Task: estimate the HSE06+SOC result for electrons as charge carriers in anti-Ruddlesden-Popper Ba4OSb2.
Answer: S (600 K, doping 1e+18 cm⁻³) -424 uV/K, S (600 K, doping 1e+19 cm⁻³) -233 uV/K and S (600 K, doping 1e+20 cm⁻³) -85 uV/K

Task: estimate the r2SCAN meta-GGA result for gamma AlTi.
Answer: per cent change in a-axis length for a unit-cell volume change of 1 per cent 0.31 and percentage change in lattice constant c for a volume change of 1% 0.38

Q: What does HSE06 hybrid DFT give for La2S2Te (No. 164)?
A: The high-frequency relative permittivity is 6.42, the n is 2.53, the optical anisotropy Δn is 0.010, the below-gap reflectance is 0.189 and the electronic part of the polarisability (αel) is 23.1 Å³ per formula unit.

Task: estimate the r2SCAN+rVV10 result for GaInSSe (No. 164) (at 300 kelvin).
Answer: frequency ω at which the normalized cumulative κL of 100 nm grains reaches 50% 66 cm^-1 and frequency ω at which the normalized cumulative κL of 100 nm grains reaches 90% 105 cm^-1

Task: estimate the r2SCAN meta-GGA result for CaO6SiTe (No. 149) (at 300 kelvin).
Answer: cubic anharmonic force as a percentage of the harmonic force at classical thermal displacements 11, percentage contribution of four-phonon processes to the scattering of heat-carrying phonons 3 and percentage contribution of tunneling to thermal conductivity 1

Task: estimate the r2SCAN meta-GGA result for O12P3TaTi (No. 161).
Answer: second-order elastic constant C11 241 GPa, second-order elastic constant C12 115 GPa, second-order elastic constant C13 88.4 GPa, second-order elastic constant C33 79.1 GPa, second-order elastic constant C44 52.6 GPa and second-order elastic constant C14 -11.2 GPa

Q: What does r2SCAN+SOC give for electrons as charge carriers in CaLaO6SbSr (No. 7)?
A: The S (600 K, doping 1e+18 cm⁻³) is -532 uV/K, the S (600 K, doping 1e+19 cm⁻³) is -336 uV/K, the S (600 K, doping 1e+20 cm⁻³) is -158 uV/K and the S (600 K, doping 1e+21 cm⁻³) is -63 uV/K.

Task: estimate the r2SCAN meta-GGA result for InO4Ta (No. 12) (at 300 kelvin).
Answer: median phonon group velocity (heat-carrying modes, κ_max direction) 2.3 km s⁻¹ and median phonon lifetime (heat-carrying modes, κ_max direction) 8.5 ps

Task: estimate the r2SCAN meta-GGA result for MgO4Zn3 (No. 8) (remark: without LO-TO splitting).
Answer: highest-frequency Γ mode without LO–TO splitting 553 cm^-1

Q: What does r2SCAN+SOC give for electrons as charge carriers in AsGePZn (No. 24)?
A: The S (900 K, doping 1e+18 cm⁻³) is -665 uV/K, the S (900 K, doping 1e+19 cm⁻³) is -474 uV/K, the S (900 K, doping 1e+20 cm⁻³) is -285 uV/K and the S (900 K, doping 1e+21 cm⁻³) is -128 uV/K.

Q: What does HSE06+SOC give for electrons in AgBiMo4O14 (I4)?
A: The S (300 K, doping 1e+18 cm⁻³) is -642 uV/K, the S (300 K, doping 1e+19 cm⁻³) is -444 uV/K, the S (300 K, doping 1e+20 cm⁻³) is -249 uV/K and the S (300 K, doping 1e+21 cm⁻³) is -75 uV/K.

Q: What does r2SCAN meta-GGA give for B2Cu2SSe3 (No. 5)?
A: The wavenumber of the highest-lying longitudinal polar phonon is 630 cm^-1.

Q: What does r2SCAN+rVV10 give for rhombohedral Sb2Te3 (No. 166)?
A: The mean onsite force constant of the antimony atoms is 65 N/m and the mean onsite force constant of the tellurium atoms is 66 N/m.

Q: What does r2SCAN meta-GGA give for CuO6PdTe (No. 15)?
A: The vibrational contribution to the free energy at 50 K is 73 meV atom⁻¹, the vibrational contribution to the free energy at 100 K is 72 meV atom⁻¹, the vibrational contribution to the free energy at 200 K is 64 meV atom⁻¹, the vibrational contribution to the free energy at 298 K is 50 meV atom⁻¹, the vibrational contribution to the free energy at 600 K is -29 meV atom⁻¹ and the vibrational contribution to the free energy at 1000 K is -188 meV atom⁻¹.

Q: What does HSE06+SOC give for electrons as charge carriers in CFO3Rb3 (No. 167)?
A: The S (600 K, doping 1e+18 cm⁻³) is -498 uV/K, the S (600 K, doping 1e+19 cm⁻³) is -302 uV/K and the S (600 K, doping 1e+20 cm⁻³) is -127 uV/K.

Task: estimate the r2SCAN meta-GGA result for H6Mg2Os (No. 225).
Answer: energy above the convex hull 0.0 meV atom⁻¹, E_coh per atom 3.24 eV atom⁻¹, D_calc 5.55 g cm⁻³ and energy of formation including the spin-orbit interaction -0.397 eV atom⁻¹

Q: What does r2SCAN meta-GGA give for cubic spinel In2O4Zn?
A: The static dielectric constant ε0 is 10.5.

Q: What does r2SCAN meta-GGA give for O6SrTeV (No. 163) (at 300 kelvin)?
A: The frequency ω at which the normalized cumulative κL of 100 nm grains reaches 50% is 69 cm^-1 and the frequency ω at which the normalized cumulative κL of 100 nm grains reaches 90% is 203 cm^-1.

Q: What does r2SCAN+rVV10 give for BaSnTe2 (No. 14) (remark: without LO-TO splitting)?
A: The highest-frequency Γ mode without LO–TO splitting is 154 cm^-1.

Q: What does r2SCAN+rVV10 give for Ba(OH)2·H2O (No. 26)?
A: The energy above the convex hull is 0.0 meV atom⁻¹, the E_coh per atom is 4.17 eV atom⁻¹ and the D_calc is 3.79 g cm⁻³.
Experiment gives Ba(OH)2(H2O) (phase not stated) a density of 3.743 g/cm³ (298 K).

Q: What does r2SCAN meta-GGA give for O2Ti(B)?
A: The mean onsite force constant of the titanium atoms is 373 N/m and the mean onsite force constant of the oxygen atoms is 220 N/m.

Q: What does r2SCAN+SOC give for holes in Ag2ZnSiO4 (I-4) (remark: The undoped crystal's own electrons and holes change the coefficient by 10 μV/K or more up to 10¹⁸ per cm³ at 600 K and up to 10¹⁹ at 900 K, and the second set's often at heavier doping and lower temperature too. Those values, of which some even have their sign reversed, hang on the gap, and on giving electrons and holes the same relaxation time. r2SCAN usually makes a gap too narrow. HSE06 gives these bands a gap of 2.06 eV)?
A: The S (300 K, doping 1e+18 cm⁻³) is 771 uV/K, the S (300 K, doping 1e+19 cm⁻³) is 573 uV/K, the S (300 K, doping 1e+20 cm⁻³) is 376 uV/K and the S (300 K, doping 1e+21 cm⁻³) is 187 uV/K.

Q: What does HSE06+SOC give for electrons in AgScTe2 (P-3m1)?
A: The S (300 K, doping 1e+18 cm⁻³) is -548 uV/K, the S (300 K, doping 1e+19 cm⁻³) is -351 uV/K, the S (300 K, doping 1e+20 cm⁻³) is -170 uV/K and the S (300 K, doping 1e+21 cm⁻³) is -56 uV/K.

Task: estimate the r2SCAN meta-GGA result for KNaNdNbO5 (P4/nmm).
Answer: rms vibrational amplitude of potassium along a single axis at T = 0 K 0.070 Å, rms vibrational amplitude of sodium along a single axis at T = 0 K 0.058 Å, rms vibrational amplitude of neodymium along a single axis at T = 0 K 0.033 Å, rms vibrational amplitude of niobium along a single axis at T = 0 K 0.033 Å and rms vibrational amplitude of oxygen along a single axis at T = 0 K 0.060 Å